Simulation summary

1. nickel aluminum selenide (NiAl2Se) in R-3m, (0001) slab, nonmagnetic calculation: r²SCAN electron work function 6.59 eV
2. (001)-oriented LaSiC6 surface in P2/m: r²SCAN+D4 electron work function 3.51 eV